DFT results

Compound; Space group; Case; Theory; Remark; Result
SrCd2Sb2 (strontium cadmium antimonide); P-3m1; -; PBE; doubtful; density of electronic states g(E) within roughly 0.2 eV on either side of the Fermi level 0.029 states/eV per atom
Mg2ZnCd3O6 (magnesium zinc cadmium oxide); Cm; -; SevenNet-0 (machine-learned potential); -; heat of formation -1.63 eV per atom
Cd3SeTe2; I-4m2; (100) facet, slab thickness = 4.5 Å; PBEsol; -; computed energy band gap 1.77 eV
α-yttrium trialuminide; -; (0001) facet, slab thickness = 9.1 Å; PBE; -; workfunction 3.82 eV